First-principles data

When the gas-phase reaction AlH(CH3)F → Al(CH3) + HF is calculated with transition-state theory on ωB97M-V//PBE0-D3(BJ) with Lindemann falloff (remark: this method missed its lab check on main-group rates), the log10 of the pressure-dependent rate constant in s⁻¹ at 300 °C and 100 Pa of N₂ is -16.4.
We ran harmonic transition-state theory on RPBE//rev-vdW-DF2 on the decomposition of chemisorbed or physisorbed CH₃CO to surface-bound CH₃C and O on Co/Si-terminated CoSi₂(110) and found that its decadic logarithm of the forward rate coefficient in s⁻¹ at 200 °C is 5.6, its decadic logarithm of the forward rate coefficient in s⁻¹ at 300 °C is 6.8, its decadic logarithm of the forward rate coefficient in s⁻¹ at 400 °C is 7.7 and its log₁₀(k_−1/s⁻¹), reverse step, per site with θ = 1 for each reacting adsorbate, T = 300 °C is -3.2.
We ran ωB97X-D3(BJ) on the gas-phase oxidative addition Ni(CO)3 + CH3OH → NiH(CH3O)(CO)3 (remark: the path may end in a higher isomer of the product) and found that its entropy of reaction at 298 K and 1 bar is -148.4 J/(mol K) and its ΔZPE_rxn is -5.7 kJ/mol.
When neutral Si–Ge bond hydrolysis in SiHF₂–GeH₃ (SiGe cluster model) in water (pure water, 3 explicit water molecules added, via the associative pathway) is calculated with LC-ωPBE-D3(BJ)/SMD//B3LYP-D4 (remark: this method missed its lab check; ωB97M-V's barriers for Ge and SiGe are far above those from measured etch rates), the ΔG‡ at 25 °C (maximum rise in G from the reactants or any prior minimum) is 82.1 kJ/mol and the log10 of the Eyring rate constant per bond (s⁻¹) in pure water at 25 °C is -1.6.
When a Zn atom (neighbours O at 1.91, 1.94, 2.00 and 2.04 Å; nearest metal In at 3.05 Å; 4.03 Å from the defect) at interstitial H (charge 0; as H on metal; nearest metals Zn at 1.9 Å, In at 2.1 Å, In at 2.4 Å, Zn at 2.8 Å and In at 3.3 Å) in amorphous indium gallium zinc oxide with an atomic ratio of In:Ga:Zn = 3:1:2 is calculated with r2SCAN (remark: a learned potential made the glass; the structure isn't a minimum in HSE06; the isotropic part lacks core polarization; this form is never the stable one in HSE06), the isotropic HFCC of ⁶⁷Zn is -4.6 MHz, the smallest-magnitude principal value of the ⁶⁷Zn hyperfine tensor is -0.8 MHz, the intermediate-magnitude principal value of the ⁶⁷Zn hyperfine tensor is -5.2 MHz and the largest-magnitude principal value of the ⁶⁷Zn hyperfine tensor is -7.7 MHz.
We ran TASK on r2SCAN geometries on InGaZnO4 (R3m) with Al on 4% of the Zn sites (4.9×10²⁰ cm⁻³) (crystal with Ga and Zn in separate layers, periodic array of neutral dopants, at the undoped r2SCAN lattice, no spin-orbit coupling) (remark: the same calculation in HSE06 missed its lab check) and found that its calculated change in the gap between the host-like VBM and CBM on doping is -0.006 eV.
When monoclinic (P21/c) HfO2 with Ca on 3.12% of the cation sites and compensating vacancies on 1.56% of the O sites (clamped to the polar phase's (111) plane at +1% biaxial strain, in its own lowest orientation, one quasi-random Hf31CaO63 cell) is calculated with r2SCAN (remark: not checked against measurements), the total energy relative to the ferroelectric orthorhombic (Pca2_1) film is 26.4 meV per formula unit.
We ran rev-vdW-DF2 on the CH₃NC(CH₃)NC/Cu(111) adsorption system and found that its smallest bond length between C of the adsorbate and Cu of the surface is 1.97 Å, its smallest bond length between N of the adsorbate and Cu of the surface is 2.03 Å, its longest C-N bond length in the adsorbate is 1.47 Å and its adsorbate C–C bond length is 1.50 Å.
We ran PBEsol on vacancy-compensated Gd-doped Pca2₁ Hf₀.₅Zr₀.₅O₂, Gd on 18.8% of cation sites and vacancies on 4.69% of O sites (fully relaxed Hf₁₃Zr₁₃Gd₆O₆₁ supercell, one special quasi-random structure) (remark: not checked against measurements; the polar phase is strongly distorted; a more distorted form of the stress-free polar phase is lower) and found that its unit-cell parameter a is 5.243 Å, its cell parameter b is 5.132 Å and its c is 5.142 Å.
We ran harmonic transition-state theory on r2SCAN+rVV10//rev-vdW-DF2 on the elementary step CH₂CC* + O* → CHCC* + OH* on Ir(211) (remark: the same calculation in rev-vdW-DF2 missed its lab check on barriers) and found that its log10 of the forward rate constant in site⁻¹ s⁻¹ at 200 °C and unit coverages is -8.7, its log10 of the forward rate constant in site⁻¹ s⁻¹ at 300 °C and unit coverages is -4.9, its log10 of the forward rate constant in site⁻¹ s⁻¹ at 400 °C and unit coverages is -2.1 and its log₁₀(k_−1/s⁻¹), reverse step, per site with θ = 1 for each reacting adsorbate, T = 300 °C is -0.8.
When gaseous Rh(iPr-amd)(CO)⁺ (doublet, cation of: carbonyl(N,N'-diisopropylacetamidinato)rhodium) is calculated with ωB97X-D3(BJ), the shortest distance from the central rhodium atom to a ligand nitrogen atom is 1.884 Å, the maximum Rh–N distance (central atom to ligand) is 2.040 Å, the distance between the central Rh atom and a coordinating C atom is 1.929 Å, the minimum C-Rh-N angle is 102 degrees, the largest carbon–rhodium–nitrogen bond angle is 168 degrees and the angle between two Rh–N bonds is 66 degrees.
We ran PBEsol on r2SCAN+rVV10 geometries on a shorted thin-film capacitor of wurtzite-structured AlN(0001) with Nb-terminated NbN(111) as top and bottom electrodes (t_FE = 8 cation layers, NbN (rock salt) strained to the FE, abrupt interfaces, single domain) (remark: the same calculation in HSE06 missed its lab check; an electrode reconstructed) and found that its Schottky barrier for electrons Φ_Bn (P away from the contact) is 2.33 eV, its conduction-band offset from the electrode Fermi level (P toward the interface) is 1.84 eV, its depth of the valence-band maximum below the electrode Fermi level (P away from the interface) is 1.88 eV and its depth of the valence-band maximum below the electrode Fermi level (P toward the interface) is 2.37 eV.
We ran r2SCAN+rVV10 on rescaled rev-vdW-DF2 geometries on a subsurface H interstitial in NiSi(111) (Ni/Si termination) (axes b < a < c, 1.3 H atoms/nm², most stable site 2.15 to 4.3 Å deep) (remark: the same calculation in rev-vdW-DF2 missed its lab check on pure metals) and found that its incorporation energy of H with μ_H = ½ E(H₂) (gas-phase molecule, negative if exothermic) is 0.84 eV and its E − E(H on surface) is 1.61 eV.
We ran harmonic transition-state theory on r2SCAN+rVV10//rev-vdW-DF2 on CN* → C* + N* on C-precovered Rh(111) (4.0 C atoms/nm²) (supercell area of 1.01 nm²) (remark: the same calculation in rev-vdW-DF2 missed its lab check on clean surfaces' barriers; the layer rearranges into a higher form than its reference, and a lower one may exist; the slab's lower magnetic state isn't used) and found that its decadic logarithm of the forward rate coefficient in s⁻¹ at 200 °C is -8.2, its decadic logarithm of the forward rate coefficient in s⁻¹ at 300 °C is -4.8 and its decadic logarithm of the forward rate coefficient in s⁻¹ at 400 °C is -2.3.
When one zinc atom incorporated on the cobalt sublattice of CoSi at 3.0 Å below the Co/Si-terminated (100) face is calculated with rev-vdW-DF2 (remark: this method missed its lab check on pure metals; the clean slab may be magnetic), the Zn-for-Co substitutional energy E_subst (reference states: pure solid Zn, pure ferromagnetic solid Co) is 1.73 eV.
We ran transition-state theory on rev-vdW-DF2//r2SCAN+rVV10 on the reaction Hf(NMe2)4 → HfC8H24N4(H)* (in which the surface's O-H bond parts, with what it took from the surface in brackets; Hf(NMe2)4 = tetrakis(dimethylamido)hafnium) at a full inhibitor layer of pivalic acid (bound by tBuCOOH + OH* → C5H9O2* + H2O; 3.3 per nm²) on amorphous HfO₂ surface with an OH density of 6.7 nm⁻² (cell footprint 1.19 nm², gas pressure set to 10 Pa) (remark: not checked against measurements; an unconfirmed saddle; one patch of a glass that a learned potential made; with estimated vibrations) and found that its log10(k/s⁻¹) from the adsorbed state at 250 °C is -8.7.
When gaseous Ir(hfac)⁻ (doublet, anion of: (hexafluoroacetylacetonato)iridium) is calculated with ωB97X-D3(BJ), the q_Hirshfeld(Ir) is -0.09 e, the Hirshfeld charge on the hexafluoroacetylacetonato ligand is -0.91 e, the Hirshfeld spin population ρ_spin(Ir) is 1.51 and the Hirshfeld spin population on the hexafluoroacetylacetonato ligand is -0.51.
When Heᵢ diffusion in HfZrO₄ in Pc (an ordered alloy, path: the lowest for long-range travel within one plane, charge 0) is calculated with PBEsol (remark: a rival form or path lies close; not checked against measurements), the lowest principal value of the elastic dipole difference, saddle point minus orientation-averaged ground state (positive = expansive) is -9.7 eV, the ΔP_2 (ΔP_1 ≤ ΔP_2 ≤ ΔP_3), principal values of the saddle-point elastic dipole minus the orientation-averaged ground-state dipole, positive = expansive is -1.9 eV and the maximum eigenvalue of the elastic dipole difference P_saddle − ⟨P_gs⟩, with ⟨ ⟩ the average over orientations (positive = expansive) is 2.4 eV.
We ran r2SCAN on interstitial H near the interface of Al2O3 on As-terminated In0.5Ga0.5As(001) (0.3 Å into the amorphous Al2O3 from interface 2, the lower As-terminated (001) face of In0.5Ga0.5As against Al2O3, bonded to 1 O at charge +1, bonded to 2 Al at charge -1) (remark: one site in one model; one charge is only metastable; includes a wider rearrangement of the stack; its depth differs with its charge; the same calculation in HSE06 missed its lab check) and found that its thermodynamic charge-state transition energy (+1/-1) from the valence band top of In₀.₅Ga₀.₅As is 0.29 eV.
When the gas-phase dissociative electron attachment e⁻ + SbH2(NHMe) → SbH2⁻ + NHMe is calculated with B2GP-PLYP-D3(BJ)//ωB97X-D3(BJ) (remark: not checked against measurements), the reaction threshold energy from thermochemistry at 0 K is 1.05 eV.
We ran ωB97M-V//ωB97X-D3(BJ) on the gas-phase dissociative ionization e⁻ + c-C4H3F5 → C4H3F4 (SMILES F[C]1CC(F)C1(F)F) + F⁺ + 2 e⁻ (parent molecule: 1,1,2,2,3-pentafluorocyclobutane) and found that its reaction threshold energy from thermochemistry at 0 K is 22.53 eV.
When a Si atom (bonded to 3 O at 1.64 to 1.72 Å and 1 Al at 2.40 Å; 3.1 Å from the defect's centre; 0.4 Å into the amorphous Al2O3 from the interface) at an O vacancy with added F (charge -1; 1.1 Å into the amorphous Al2O3 from the interface) in a stack of amorphous Al₂O₃ film on amorphous SiO₂ is calculated with HSE06 ΔSCF (remark: atoms' shifts narrowly missed their lab check; one small model of the interface; atoms move off their sites; the frozen core made Si's shifts 12% too large in test molecules), the Si 2p binding energy shift with respect to the same atom without the defect is -1.85 eV.
We ran HSE06 on r2SCAN geometries on a Ga atom (bonded to 5 O; to 4 O without the defect; 3.42 Å from the defect) at an O vacancy holding one H (charge +1; as H on metal; the missing O was bonded to 3 Ga; nearest metals Ga at 1.8 Å, Ga at 2.0 Å, Ga at 2.3 Å, Ga at 3.1 Å and Ga at 3.2 Å) in amorphous Ga2O3 (remark: such values missed their lab check; a learned potential made the glass; the sign means little, as η is near 1) and found that its C_Q(⁷¹Ga) is -11.9 MHz.
When zinc blende Al₀.₆₇Sc₀.₃₃N in which O replaces 12.5% of the anions and 4.17% of the cation sites are vacant for charge compensation (fully relaxed Al₃₀Sc₁₆N₄₂O₆ supercell, one special quasi-random structure) is calculated with r2SCAN (remark: not checked against measurements), the ΔE relative to wurtzite is 106.3 meV per formula unit.
When polar orthorhombic (Pca21) ZrO₂ with Ga on 3.12% of the cation sites and Nb on 3.12% of the cation sites (stress-free, one Zr₃₀GaNbO₆₄ SQS, most favourable unconstrained ferroelectric reversal path identified in a cell of 32 f.u.) is calculated with HSE06 on r2SCAN+rVV10 geometries (remark: not checked against measurements), the energy barrier for polarization reversal is 20.1 meV per formula unit.
We ran r2SCAN-D4//ωB97X-D3(BJ) on the dissociation of CrOCl into CrCl and O in the gas phase (remark: not checked against measurements) and found that its bond dissociation energy (BDE) at 0 K is 5.23 eV.
We ran r2SCAN with spin–orbit coupling + Boltzmann transport with a constant mean free path on Li₂Rh₃B₂ in Pbam (r2SCAN-relaxed structure, c < a < b) (remark: not checked against measurements) and found that its three-axis average of the transverse orbital MR at a field-mean free path product of 100 T nm is 2.2 %, its three-axis average of the transverse orbital MR at a field-mean free path product of 1000 T nm is 50 %, its longitudinal orbital MR ratio [ρ(B) − ρ(0)]/ρ(0) at Bℓ = 100 T nm, three-axis mean is 0.30 % and its longitudinal orbital MR ratio [ρ(B) − ρ(0)]/ρ(0) at Bℓ = 1000 T nm, three-axis mean is 5.6 %.
We ran r2SCAN on co-substituted antipolar Pbca-Hf₀.₅Zr₀.₅O₂ with Gd at a cation fraction of 3.12% and F at an anion fraction of 1.56% (fully relaxed Zr₁₆Hf₁₅GdO₆₃F supercell, one special quasi-random structure) (remark: not checked against measurements) and found that its E − E_Pca2_1 is -11.2 meV per formula unit.
We ran r2SCAN+rVV10 on HBr adsorbed on Si0.5Ge0.5(100)-(2×1), with one Cl on each dimer atom (coverage 0.82 per nm², intact) (remark: one random arrangement of the alloy) and found that its surface deformation energy is 0.00 eV, its adsorbate strain energy (distortion/interaction analysis) is 0.00 eV, its interaction energy between the deformed adsorbate and the deformed surface is -0.17 eV, its E_c^nl contribution to E_ads is -0.09 eV, its zero-point energy change upon adsorption (ΔZPE) is 0.02 eV and its maximum adsorbate vibrational wavenumber (harmonic approximation) is 2585 cm^-1.
We ran HSE06 on Si-doped monoclinic HfO₂ (space group P21/c), 12.5% of cation sites, with the dopants filling adjacent cation planes one after another normal to the b axis of the polar phase (Hf₂₈Si₄O₆₄ supercell, cell shape and volume relaxed to zero stress) (remark: not checked against measurements; the monoclinic phase is strongly distorted) and found that its calculated energy band gap (counting any defect levels) is 5.73 eV.
We ran PBE0-D3(BJ) on a saddle from the learned potential OrbMol-v2 on the gas-phase formation of WO(SiH₃)Cl₃ and SiH₃Cl from WOCl₄ and Si₂H₆ by silylation (remark: not checked against measurements; DFT didn't confirm this saddle) and found that its electronic energy change from the separated reactants to the transition structure on the singlet potential energy surface is 109.3 kJ/mol.
We ran ωB97M-V/SMD//B3LYP-D4 on the second transition state in the aqueous cleavage of the Si-O bond of Si(OCH2CH3)3-OCH2CH3 by water (3 further explicit waters, in pure water, associative path; at this point: 2 H transfers) and found that its bond order (Wiberg) of the Si–O linkage to the departing fragment is 0.50, its IAO charge on the central Si atom is 1.82 e and its charge of the departing O atom in the intrinsic atomic orbital basis is -0.70 e.